## TaV2Mn3 (P4/mmm, tetragonal), neutral point defect Mn(V), 24-atom cell, from the pure elements
GGA-PBEsol results
formation energy: 1.05 eV

## Hf2ZrC3 (I4/mmm), (100) surface, 9.8 Å film
optB88-vdW results
remark: doubtful: it includes the strain energy of another functional's geometry
surface energy: 3.83 J/m²

## Ca2LaIr(010) slab (Pnma, orthorhombic), 9.6 Å film
SevenNet-0 (machine-learned potential) results
surface energy: 0.23 J/m²

## Sr4CaAl9 (R-3m, rhombohedral)
GGA-PBEsol results
density of states within about 0.4 eV of the Fermi level: 0.460 states/eV per atom

## LiCu2TaSe2S2 (P2)
GGA-PBEsol results
static dielectric constant: 6.0

## Li4OCl2 (I4/mmm)
GGA-PBEsol results
volume: 13.0 Å³ per atom

## Rb2SeCl6 (Fm-3m, cubic), point defect S(Se), 1 in 4
HSE results
remark: doubtful: it includes the strain energy of another functional's geometry
substitution energy: 1.39 eV

## Y5PtAu4(101) slab (P4/mmm, tetragonal), 13.9 Å film
HSE results
remark: doubtful: it includes the strain energy of another functional's geometry
surface energy: 1.25 J/m²

## Ir2Co3Ag (Pmm2, orthorhombic)
PET-OMat-S (machine-learned potential) results
volume: 13.4 Å³ per atom

## TaAu5 (C2/m), (100) surface, 17.9 Å film
vdW-DF3-opt1 results
density of states within about 0.2 eV of the Fermi level: 0.467 states/eV per atom

## GaAl7N7As (Pm, monoclinic), point defect In(Al) (site 1 of 7), 1 in 14
revTPSS results
remark: doubtful: it includes the strain energy of another functional's geometry
substitution energy: 2.78 eV

## Ni2AlO4 (I41/amd, tetragonal), neutral point defect V(Al), 28-atom cell
WC results
density of states within about 0.4 eV of the Fermi level: 0.420 states/eV per atom
spin polarisation near the Fermi level: 86.78 %
net spin moment of the cell: 8.986 μB
largest spin moment on one atom: 0.895 μB

## Nb3WV2C6 (Pm, monoclinic), neutral point defect v(Nb) (site 2 of 3), 24-atom cell
v2-sregTM results
density of states within about 0.4 eV of the Fermi level: 0.385 states/eV per atom

## TiCu3Zn4 (P4/mmm, tetragonal), point defect Mn(Cu) (site 2 of 3), 1 in 12
r²SCAN results
lattice constant a: 3.860 Å
lattice constant c: 7.049 Å
mean distance from the doped site to its 12 nearest neighbours: 2.654 Å
change in volume per atom: -0.674 %

## Sr2Cr3As2O2 (C2, monoclinic), point defect Si(As), 1 in 8
HSE12 results
net spin moment of the cell: 12.05 μB
largest spin moment on one atom: 3.597 μB

## Y3NiLi2Al3 (P-62m, hexagonal)
GGA-PBEsol results
lattice constant a: 6.985 Å
lattice constant c: 4.190 Å
density: 3.941 g/cm³
mean distance to the nearest neighbour: 2.708 Å
mean distance from Li to its 9 nearest neighbours: 2.929 Å

## Pt5Pd3 (P4/mmm, tetragonal), neutral point defect V(Pd) (site 2 of 2), 32-atom cell
r²SCAN results
density of states within about 0.4 eV of the Fermi level: 1.447 states/eV per atom

## Co2Ni2Cu3 (R3m), Fe substituting for Ni (site 1 of 2), 12.5% Fe
r²SCAN results
density of states within about 0.4 eV of the Fermi level: 0.689 states/eV per atom
spin polarisation near the Fermi level: -55.81 %
net spin moment of the cell: 21.51 μB
largest spin moment on one atom: 3.192 μB

## CoS2O6F2 (P-3), sheet, 1 layer
HISS results
electron affinity: 2.57 eV

## Nb4Pd3Pt9 (Cm, monoclinic)
optB88-vdW results
computed band gap: 0.00 eV

## PdSe2O5 (C2/c, monoclinic), point defect Ag(Pd), 1 in 4
r2SCAN+rVV10 results
lattice constant a: 12.25 Å
lattice constant b: 5.575 Å
lattice constant c: 7.142 Å
mean distance from the doped site to its 4 nearest neighbours: 2.139 Å
change in volume per atom: 0.795 %

## IrAsTe(010) slab (Pca21, orthorhombic), 12.3 Å film
TASK results
computed smallest direct gap: 1.080 eV

## Tl5BiSe4 (C2/m)
HSE results
formation energy: -0.42 eV per atom

## 2H-MoTe2, molybdenum-site vanadium, 1 in 8
SCAN+rVV10 results
remark: doubtful: it includes the strain energy of another functional's geometry
substitution energy: 0.06 eV

## CaPt2B2C (I4/mmm, tetragonal)
vdW-DF3-opt2 results
density of states within about 0.4 eV of the Fermi level: 0.172 states/eV per atom

## Ba2Si3O8(001) slab (P21/c, monoclinic), 13.9 Å film
r2SCAN+D4 results
remark: doubtful: it includes the strain energy of another functional's geometry
surface energy: 1.22 J/m²

## HfTiNb6 (Cmmm)
r²SCAN results
density of states within about 0.4 eV of the Fermi level: 1.472 states/eV per atom

## ScNi2B2C (I4/mmm, tetragonal)
SevenNet-0 (machine-learned potential) results
formation energy: -0.53 eV per atom

## Rh6Zn5B(001) slab (Immm, orthorhombic), 6.1 Å film
r²SCAN results
computed band gap: 0.00 eV

## Y3Cu4Si2 (C2/m)
r²SCAN results
lattice constant a: 10.37 Å
lattice constant b: 4.124 Å
lattice constant c: 8.163 Å

## CsAu2P (Cmcm)
LDA results
remark: doubtful: it includes the strain energy of another functional's geometry
formation energy: -0.34 eV per atom

## Y9Sn3PTe5 (C2, monoclinic), close pair
r²SCAN results
remark: doubtful: the reference from which the result counts may be unsound
interaction energy of the pair (negative for attraction): 0.022 eV